Simulation summary

formula, space group, theory, formation energy from the elements [eV/atom]
hexagonal potassium barium gallium silicide KBa2Ga5Si, P-6m2, r2SCAN meta-GGA, -0.41